{"formula": "ZrSi2O6", "sg": "C2/c", "xc": "r2SCAN shifted to the HSE06 gap", "photon energy hν at the 1 per micron onset of direct absorption [eV]": 6.88, "calculated excess of the optical onset over the energy gap [eV]": 0.09, "photon energy hν at the 10 per micron onset of direct absorption [eV]": 6.93, "direct optical absorption coefficient α at λ = 589 nm [per μm]": 0.00, "photovoltaic efficiency limit of a 0.5 μm film from direct optical transitions [%]": 0.0}